Computed values

matlockite-type CaHCl, face: (0 0 1) by a learned potential, on slabs that it relaxed and DFT didn't => mean surface energy of the equilibrium shape, from slabs that a learned potential relaxed and DFT didn't 0.40 J/m², share of the equilibrium shape on its main form of face, from slabs that a learned potential relaxed and DFT didn't 54 %, flatness of the equilibrium shape, from slabs that a learned potential relaxed and DFT didn't 2.79, elongation of the equilibrium shape, from slabs that a learned potential relaxed and DFT didn't 1, sphericity of the equilibrium shape, from slabs that a learned potential relaxed and DFT didn't 0.78, share of the equilibrium shape on {001}, from slabs that a learned potential relaxed and DFT didn't 54 %